Computed values

- α-quartz SiO2(10-10) with 7.6 vicinal silanols per nm², N atom (in C2H8N, which has no bond to the surface; bonded to 2 H and 2 C; donating 2 H bonds to O) of reacted HNMe2 (turned into C2H8N (with H from the slab, with no bond to the surface)), adsorption density 0.76 nm⁻²: r2SCAN ΔSCF on r2SCAN+rVV10 geometries (remark: its lab check passed, but had no case like this; other products may be lower) N 1s binding energy (referenced to the vacuum level of the adsorbate-free surface, calibrated to one measured line) 407.08 eV
- β-Si3N4(0001) surface with 6.0 NH2 and 6.0 NH groups per nm², surface N atom (bonded to H and Si, and to N of the adsorbate; level with the adsorbate-free surface's top heavy atom) beside reacted atomic N (turned into NH (with H from the slab, on N)), adsorption density 0.67 nm⁻²: r2SCAN ΔSCF on r2SCAN+rVV10 geometries (remark: its lab check passed, but had no case like this; other products may be lower) N 1s binding energy (referenced to the vacuum level of the adsorbate-free surface, calibrated to one measured line) 403.29 eV, N 1s core-level shift with respect to the substrate line 2.88 eV, initial-state contribution to the N 1s core-level shift relative to the substrate peak 2.27 eV, relaxation contribution to the N 1s chemical shift with respect to the substrate peak 0.61 eV